Computed values

GGA-PBEsol gives Cs2TlAlCl6 in Fm-3m (on the lattice of Cs2TlRhCl6) a VRH Poisson's ratio of 0.345, a polycrystalline longitudinal elastic wave velocity v_l of 3.217 km s⁻¹, a polycrystalline shear wave velocity of 1.564 km s⁻¹ and a Debye temperature Θ_D from the average sound velocity of 170.2 K.

GGA-PBEsol gives Ru2As3N in Pm a mean density of states in a window of roughly ±0.2 eV centred on E_F of 0.178 states/eV per atom.

r2SCAN+rVV10 predicts that In2ZrSe3 in P21/m (+2.4% biaxial strain in the (010) plane) has a volume of 28 Å^3/atom.

MACE-MPA-0 (machine-learned potential) predicts that CrRhNi2 in F222 (-2.4% biaxial strain in the (001) plane) has an average in-plane stress (tensile positive) of -9.540 GPa.